Computed values

r²SCAN+rVV10 gives hexagonal TaMoPt2Se8 (P-6m2, #187) (+1.6% uniaxial strain along [1-100], other dimensions held) a computed band gap of 0.00 eV.

GGA-PBE predicts that NaLiI6O16 (P-4) (-1.6% biaxial strain in the (100) plane) (remark: doubtful: the cells may differ in a second way, such as a distortion that only some of them made, so their differences needn't come from the stated change) has a computed band gap of 3.07 eV.

GGA-PBE predicts that trigonal TiSiC2 (P3m1, #156) (+0.5% uniaxial strain along [0001]) has a computed band gap of 1.12 eV.

GGA-PBE predicts that monoclinic IrCo (Pm, #6) (-2% biaxial strain in the (010) plane) has a computed band gap of 0.00 eV.

GW (G0W0 from PBE) gives tetragonal PbTiO3 (P4mm) (remark: doubtful: the step to a band edge, which was taken from another method's bands, may not hold here) a computed band gap of 3.58 eV.

GGA-PBEsol predicts that orthorhombic scandium tantalate (ScTaO4) (Cmmm, #65) (on the lattice of AlTaO4) has a computed band gap of 2.43 eV.

GGA-PBEsol predicts that β-sodium gallate has a computed band gap of 2.90 eV.

WC gives tetragonal TiWAl6 (P4/mmm, #123) a computed band gap of 0.00 eV.

B3LYP predicts that rhombohedral bismuth(III) telluride (Bi2Te3) (R-3m, #166) has a computed band gap of 0.92 eV. In experiments on it, the band gap is 0.13 eV (trigonal).

r²SCAN predicts that tetragonal Ba3TiO5 (I4/mcm, #140) has a computed band gap of 3.18 eV.

r²SCAN predicts that orthorhombic NbWV2S8 (Imm2, #44) has a computed band gap of 0.00 eV.

HSE06@PBE predicts that trigonal Cd5ZnS3Se3 (P3m1, #156) (+1% biaxial strain in the (0001) plane, other dimensions held) has a computed band gap of 1.47 eV.

DFT-LDA predicts that SnSiO4 (Pc) (+2% biaxial strain in the (001) plane, other dimensions held) has a computed band gap of 2.51 eV.

optB88-vdW gives trigonal Mn2Sb2O5 (P-3m1, #164) a computed band gap of 0.00 eV.

HSE06@PBE predicts that monoclinic NaLiIr2O4 (P2/m, #10) (+1.2% biaxial strain in the (010) plane) has a computed band gap of 2.84 eV.

GGA-PBE gives orthorhombic iron monoboride (FeB) (Pnma, #62) (-1.5% biaxial strain in the (001) plane) a computed band gap of 0.00 eV. Experiment gives unstrained FeB (Pnma) a band gap of 0 eV (a metal, no gap).

GGA-PBEsol gives monoclinic KLiNb2O6 (C2, #5) a computed band gap of 3.61 eV.

r²SCAN gives hexagonal LiHf5 (P-62m, #189) a computed band gap of 0.00 eV.

PBEsol+D3(BJ) predicts that trigonal MgCdZn2S4 (P3m1, #156) (+1.5% uniaxial strain along [0001]) has a computed band gap of 1.52 eV.

r²SCAN predicts that rutile MgF2 (P42/mnm) has a computed band gap of 7.79 eV. Measurements on MgF2 (P42/mnm) find an optical gap of 11.8 eV (single crystal).

GGA-PBEsol predicts that trigonal HfSnS2Se2 (P3m1, #156) (-4.5% biaxial strain in the (0001) plane) (remark: doubtful: the gap is so narrow that the bands may be crossed or inverted) has a computed band gap of 0.07 eV.

GW (G0W0 from PBE) predicts that hexagonal AuScO2 (P6_3/mmc, #194) (+3% biaxial strain in the (0001) plane) (remark: doubtful: the step to a band edge, which was taken from another method's bands, may not hold here) has a computed band gap of 3.42 eV.

DFT-LDA gives trigonal SnGe (P-3m1, #164) a computed band gap of 0.00 eV.

HSE06@PBE predicts that SiC (P3m1) (at 4.5 GPa) has a computed band gap of 2.66 eV. Experimentally, SiC (3C) at ambient pressure has a band gap of 2.3 eV (indirect; same value listed for 0 K and room temperature).

PW91 predicts that monoclinic HfTi5C3N3 (Pm, #6) (+3% shear strain between [001] and [010]) has a computed band gap of 0.00 eV.

HSE gives rhombohedral SrAl2TiO6 (R32, #155) (at 2.5 GPa) a computed band gap of 3.12 eV.

GGA-PBEsol predicts that orthorhombic Ag2NiSn (Pmmn, #59) (at 5 GPa) has a computed band gap of 0.00 eV.

RPBE+SOC gives cubic germanium antimonide (GeSb) (Fm-3m, #225) (+1% biaxial strain in the (001) plane) a computed band gap of 0.00 eV.

revPBE gives monoclinic HfZrTi2O8 (Pm, #6) (+1% biaxial strain in the (001) plane) a computed band gap of 2.10 eV.

PBE+D3(BJ) gives rhombohedral InGaSSe (R3m, #160) (-0.8% biaxial strain in the (0001) plane) a computed band gap of 0.93 eV.

HSE06@PBE gives zinc-blende ZnSe (+1% biaxial strain in the (001) plane) a computed band gap of 2.28 eV. As measured, unstrained ZnSe (F-43m) has a band gap of 2.58 eV (298 K).

HSE06@PBE predicts that monoclinic GeSi2O6 (C2, #5) (+0.5% uniaxial strain along [010]) has a computed band gap of 6.49 eV.